DFT results

compound & symmetry & case & theory & remark & result \\
\hline
In$_5$Ga$_3$P$_4$As$_4$ & Cm & point defect $\mathrm{Ga_{In}}^{0}$ (site 2 of 5), 32-atom supercell, referenced to the pure elements & DFT (r2SCAN) & - & ΔE$_f$ -0.12 eV \\
Sc$_3$Te$_2$Se$_2$ & C2/m & (001) surface, 13.6 Å slab & DFT (PBEsol) & - & surface energy per unit area 0.37 J/m² \\
PrTiGe & P4/nmm & (100) surface, 4.0 Å slab & PBEsol+U & - & spin polarization P close to the Fermi level 5.08 %; largest local magnetic moment (spin contribution) 2.010 μB \\
Tl2LiAgIBrCl2 & Pmm2 & - & BEEF-vdW & doubtful & directional harmonic mean hole mass ⟨1/m$_h$*⟩⁻¹ 0.589 m0 \\
Sn$_3$Ge$_4$ & P$\bar{1}$ & point defect $\mathrm{Sn_{i}}^{0}$, supercell size: 28 atoms & r2SCAN+SOC & - & average DOS within approximately ±0.4 eV of the Fermi level 0.119 states/eV per atom \\
SrCuTiH$_6$ & F$\bar{4}$3m & point defect $\mathrm{V_{Cu}}^{0}$, 36-atom supercell, referenced to the pure elements & BLYP & doubtful: it includes the strain energy of another functional's geometry & ΔE$_f$ 0.23 eV \\
LaYSeS & R3m & (11$\bar{2}$0) surface, 8.0 Å slab & DFT (r2SCAN) & - & vacuum work function 2.46 eV \\
YMn2Si2 & No. 139 & (100) slab, d_slab = 5.8 Å & DFT (PBEsol) & - & average DOS within approximately ±0.2 eV of the Fermi level 0.808 states/eV per atom; spin polarization P close to the Fermi level -33.06 %; largest local magnetic moment (spin contribution) 2.566 μB \\
Ti2NbAl5 & I4/mmm & Ga substituting for Al (next to 8 Al and 4 Nb), 1 in 25 & r2SCAN+rVV10+SOC & - & average DOS within approximately ±0.4 eV of the Fermi level 0.544 states/eV per atom \\
La$_2$FeAlO$_6$ & I4/m & (100) surface, 10.8 Å slab & DFT (r2SCAN) & not the ground state & calculated E$_{gap}$ 1.34 eV \\
A15 Mo3Si & Pm-3n & Cd substituting for Si, 25% Cd & DFT (r2SCAN) & - & cell parameter a 4.930 Å; average of the 12 shortest interatomic distances from the doping site 2.808 Å; per-atom volume change ΔV/V$_0$ 2.806 % \\
Ti$_3$Cu$_2$Al & P4/mmm & point defect $\mathrm{Ti_{Al}}^{0}$, 24-atom supercell, referenced to the pure elements & TPSS & doubtful: it includes the strain energy of another functional's geometry & ΔE$_f$ 0.92 eV \\
Sc$_3$Ir$_2$Co & Cmmm & (010) surface, 6.7 Å slab & r2SCAN+rVV10 & - & vacuum work function 4.24 eV \\
Si$_{12}$Ge$_{11}$S & P3m1 & - & DFT-LDA & - & calculated highest occupied to lowest unoccupied eigenvalue gap 0.000 eV \\
MoIr$_3$ & P6$_3$/mmc & (0001) surface, 4.4 Å slab & DFT (PBEsol) & - & average DOS within approximately ±0.2 eV of the Fermi level 1.094 states/eV per atom \\
4H-niobium diselenide & - & - & optPBE-vdW & - & average DOS within approximately ±0.4 eV of the Fermi level 0.751 states/eV per atom \\
HfZrZn$_4$ & Immm & (100) surface, 4.3 Å slab & HISS & - & vacuum work function 4.25 eV \\
LaCuIn & P$\bar{6}$2m & (10$\bar{1}$0) surface, 19.3 Å slab & r2SCAN+SOC & - & average DOS within approximately ±0.2 eV of the Fermi level 0.694 states/eV per atom \\
Ta5Nb4Pd & P4/mmm & (101) surface, 12.8 Å film & DFT (PBEsol) & - & average DOS within approximately ±0.2 eV of the Fermi level 0.992 states/eV per atom \\
VIr$_8$ & I4/mmm & - & rev-vdW-DF2 & - & average DOS within approximately ±0.4 eV of the Fermi level 0.894 states/eV per atom \\
CuBiO$_3$ & Pnma & - & MACE-MPA-0 (machine-learned potential) & - & G$_H$ 37.99 GPa; E$_{VRH}$ 97.67 GPa; Hill-averaged Poisson ratio 0.285; longitudinal sound speed in the polycrystalline material 3.950 km s⁻¹; polycrystalline shear wave velocity 2.165 km s⁻¹; Debye temperature from elastic wave velocities 304.6 K \\
HgGaSbTe & R3m & (11-20) surface, 8.9 Å film & DFT-LDA & doubtful: it includes the strain energy of another functional's geometry & surface energy per unit area 0.40 J/m² \\
RbNaS & P4/nmm & (100) surface, 9.3 Å slab & TASK & - & ionization energy 3.32 eV \\
Mg$_4$IrPdIn$_2$ & P$\bar{6}$m2 & point defect $\mathrm{V_{Ir}}^{0}$, supercell size: 32 atoms & vdW-DF-cx & - & average DOS within approximately ±0.4 eV of the Fermi level 0.413 states/eV per atom \\
In$_2$Ga$_5$Sb$_7$ & I$\bar{4}$m2 & point defect $\mathrm{Si_{Ga}}$ (site 1 of 3), substitution level 1/10 & r2SCAN+rVV10 & doubtful & substitution energy E$_{sub}$ 1.42 eV \\
Mg$_5$CuZn$_4$ & P4/mmm & - & DFT-LDA & - & average DOS within approximately ±0.4 eV of the Fermi level 0.279 states/eV per atom \\
Sr2FeO3Br & P4/nmm & sheet, 1 layer & BEEF-vdW & - & average DOS within approximately ±0.2 eV of the Fermi level 0.290 states/eV per atom; spin polarization P close to the Fermi level -71.28 %; largest local magnetic moment (spin contribution) 3.656 μB \\
Zn4Hg4TeSSe6 & Pm & - & Stillinger-Weber (force field) & - & G$_H$ 23.99 GPa; E$_{VRH}$ 63.79 GPa; highest Gamma-point phonon wavenumber of the calculated cell 396.6 cm⁻¹; ΔE$_{mix}$ vs. R3m Zn$_2$Hg$_2$SSe$_3$ and R3m Zn$_2$Hg$_2$TeSe$_3$ 2.164 meV atom⁻¹; Hill-averaged Poisson ratio 0.329; longitudinal sound speed in the polycrystalline material 3.699 km s⁻¹ \\
CaPS$_3$ & R$\bar{3}$ & two-dimensional (2D) nanosheet, 4 monolayers & HISS & - & electron affinity (EA) 3.53 eV \\
Mn$_3$SnC & Pm$\bar{3}$m & point defect $\mathrm{P_{C}}$, substitution level 1/8 & MACE-MPA-0 (machine-learned potential) & - & substitution energy E$_{sub}$ 0.31 eV \\
SrPdSn$_3$ & I4mm & point defect $\mathrm{Ca_{Sr}}$, substitution level 1/5 & optB88-vdW & - & average DOS within approximately ±0.4 eV of the Fermi level 0.322 states/eV per atom \\
Ga$_2$PAs & P1 & point defect $\mathrm{Al_{Ga}}$ (site 3 of 4), +2% biaxial strain in the (010) plane (cubic {110}), 1 in 16 substituted & PBEsol+D3 & doubtful: it includes the strain energy of another functional's geometry & substitution energy E$_{sub}$ -0.28 eV \\